- Mo(C2H5)Cl3(a) → MoCl3(a) + C2H5(a) on the molybdenum (110) surface: rev-vdW-DF2 (remark: this method missed its lab check; a bond is so stretched that an adsorbate may be little more than its pieces; only an estimate, as no saddle converged; the top lies below the separated reactants or products) energy barrier for the surface reaction from the adsorbed initial state 0.17 eV
- reaction SiN(CH3)2* → N(CH3)2* + Si* on Ru/Si-terminated CsCl-type RuSi(110): r2SCAN+rVV10//rev-vdW-DF2 (remark: the same calculation in rev-vdW-DF2 missed its lab check) energy barrier for the surface reaction from the adsorbed initial state 1.48 eV
- the reaction cyclo[C(CH2CH3)(SiCl3)CHCHCHCH]* → cyclo[C(CH2CH3)(SiCl2)CHCHCHCH]* + Cl* on Ni/Si-terminated NiSi(111): RPBE//rev-vdW-DF2 energy barrier for the surface reaction from the adsorbed initial state 1.40 eV, saddle-point energy with respect to the gaseous reactant 1.33 eV
- SiHCl3_ads → SiHCl2_ads + Cl_ads on silicon-terminated NiSi2(111): optB88-vdW//rev-vdW-DF2 (remark: the same calculation in rev-vdW-DF2 missed its lab check) energy barrier for the surface reaction from the adsorbed initial state 0.49 eV, saddle-point energy with respect to the gaseous reactant -0.01 eV
- reaction Pt(MeCp)(CH3)* → Pt(MeCp)* + CH3* on Si-terminated PtSi(011) (axes b < a < c): r2SCAN+rVV10//rev-vdW-DF2 (remark: the same calculation in rev-vdW-DF2 missed its lab check) energy barrier for the surface reaction from the adsorbed initial state 0.14 eV
- dissociation of adsorbed CH3CHO into adsorbed CH3CO and an adsorbed H atom on Ni-terminated δ-Ni2Si(100) (axes b < a < c): rev-vdW-DF2 (remark: this method missed its lab check) energy barrier for the surface reaction from the adsorbed initial state 0.15 eV, saddle-point energy with respect to the gaseous reactant -0.80 eV
- surface reaction Al(CH3)2Br* → Al(CH3)2* + Br* on the Al-terminated γ-TiAl(110) surface: RPBE//rev-vdW-DF2 (remark: the top lies below the separated reactants or products) energy barrier for the surface reaction from the adsorbed initial state 0.12 eV, saddle-point energy with respect to the gaseous reactant -0.40 eV
- surface reaction Si2H6* → 2 SiH3* over the Si-terminated (112) plane of tetragonal MoSi2: rev-vdW-DF2 (remark: this method missed its lab check; DFT didn't follow the whole path) energy barrier for the surface reaction from the adsorbed initial state 0.57 eV, saddle-point energy with respect to the gaseous reactant 0.18 eV
- the reaction CH3N(CH2)CHCN(CH3)CH3* → CH3N(CH)CHCN(CH3)CH3* + H* on Co(0001): RPBE//rev-vdW-DF2 energy barrier for the surface reaction from the adsorbed initial state 0.59 eV
- CHCHCH_ads → CHCHC_ads + H_ads on aluminum-terminated RuAl(100): RPBE//rev-vdW-DF2 energy barrier for the surface reaction from the adsorbed initial state 1.70 eV
- the reaction Hf(NH3)Cl2* → Hf(NH2)Cl2* + H* on Hf/N-terminated HfN(100): r2SCAN+rVV10//rev-vdW-DF2 (remark: the same calculation in rev-vdW-DF2 missed its lab check; the program warned about an electronic state; the barrier may be too low, as DFT didn't follow the whole path) energy barrier for the surface reaction from the adsorbed initial state 0.66 eV
- reaction Al(C2H5)2(dmap)* → Al(C2H5)2* + dmap* on Al/Ni-terminated NiAl(110), dmap: 1-dimethylamino-2-propoxide: rev-vdW-DF2 (remark: this method missed its lab check) energy barrier for the surface reaction from the adsorbed initial state 0.81 eV, saddle-point energy with respect to the gaseous reactant -0.90 eV
- reaction Ti(CH3CH(CH3)O)* → Ti(CH3C(CH3)O)* + H* on Al-terminated Al3Ti(110): r2SCAN+rVV10//rev-vdW-DF2 (remark: the same calculation in rev-vdW-DF2 missed its lab check; the barrier may be too low, as DFT didn't follow the whole path) energy barrier for the surface reaction from the adsorbed initial state 1.04 eV
- reaction Al(C2H5)2(acac)* → Al(C2H5)(acac)* + C2H5* on Al/Ir-terminated IrAl(110), acac: acetylacetonate: rev-vdW-DF2 (remark: this method missed its lab check; a bond is so stretched that an adsorbate may be little more than its pieces) energy barrier for the surface reaction from the adsorbed initial state 0.33 eV
- reaction Al(N(CH3)2)2(acac)* → Al(N(CH3)2)(acac)* + N(CH3)2* on Al-terminated θ-CuAl2(001), acac: acetylacetonate: optB88-vdW//rev-vdW-DF2 (remark: the same calculation in rev-vdW-DF2 missed its lab check) energy barrier for the surface reaction from the adsorbed initial state 1.12 eV, saddle-point energy with respect to the gaseous reactant -1.81 eV
- CH3C_ads → CH2C_ads + H_ads on aluminum-terminated Al3Ta(110): optB88-vdW//rev-vdW-DF2 (remark: the same calculation in rev-vdW-DF2 missed its lab check) energy barrier for the surface reaction from the adsorbed initial state 1.21 eV
- reaction Ru(CH2CHCHCH2)(PhEt)* → Ru(cyclo[C(CHCH3)CHCHCHCHCH])(CH2CHCHCH2)* + H* on Ru(0001) precovered with 7.5 H per nm², 1.59 nm² cell, PhEt: ethylbenzene: rev-vdW-DF2 (remark: this method missed its lab check on clean surfaces' barriers) energy barrier for the surface reaction from the adsorbed initial state 0.38 eV, saddle-point energy with respect to the gaseous reactant -2.76 eV, difference in gas-referenced transition-state energy between the covered and clean surfaces (covered − clean) 0.16 eV
- reaction NbH2(Cp)* → NbH(Cp)* + H* on Si-terminated NbSi2(10-12): r2SCAN+rVV10//rev-vdW-DF2 (remark: the same calculation in rev-vdW-DF2 missed its lab check; the surface itself rearranges) energy barrier for the surface reaction from the adsorbed initial state 0.14 eV
- MoOCl4_ads → MoCl4_ads + O_ads on silicon-terminated Mo5Si3(110): r2SCAN+rVV10//rev-vdW-DF2 (remark: the same calculation in rev-vdW-DF2 missed its lab check; it probably has a faster way to split; further bonds break past the saddle) energy barrier for the surface reaction from the adsorbed initial state 0.31 eV, saddle-point energy with respect to the gaseous reactant -3.52 eV
- the reaction Mo(HN(CH3)2)(N(CH3)2)3(NH)* → Mo(N(CH3)2)3(NH)* + HN(CH3)2* on Mo/N-terminated β-Mo2N(001): RPBE//rev-vdW-DF2 (remark: the barrier may be too low, as DFT didn't follow the whole path; a much lower path may exist; the saddle is mainly another motion than the bond's breaking) energy barrier for the surface reaction from the adsorbed initial state 1.07 eV
- CH3C(C)NC* → CH3CC* + CN* on Al/Co-terminated CoAl(110): RPBE//rev-vdW-DF2 (remark: the program warned about an electronic state) energy barrier for the surface reaction from the adsorbed initial state 0.92 eV
- reaction Ir(EtCp)(cod)* → Ir(cod)* + (EtCp)* on Ir(111) precovered with 3.7 NH per nm², 1.61 nm² cell, cod: 1,5-cyclooctadiene: r2SCAN+rVV10//rev-vdW-DF2 (remark: the same calculation in rev-vdW-DF2 missed its lab check on clean surfaces' barriers; the search may have missed a lower arrangement of the layer; the saddle is mainly another motion than the bond's breaking) energy barrier for the surface reaction from the adsorbed initial state 1.36 eV
- the reaction SiCl2I* → SiCl2* + I* on Si-terminated Mo3Si(110): r2SCAN+rVV10//rev-vdW-DF2 (remark: the same calculation in rev-vdW-DF2 missed its lab check) energy barrier for the surface reaction from the adsorbed initial state 0.08 eV
- surface decomposition of SiH3I* to SiH3* + I* on the Si termination of TiSi2(111) in the C54 phase: r2SCAN+rVV10//rev-vdW-DF2 (remark: the same calculation in rev-vdW-DF2 missed its lab check; a pose with a barely broken bond is lower; it probably has a faster way to split) energy barrier for the surface reaction from the adsorbed initial state 0.32 eV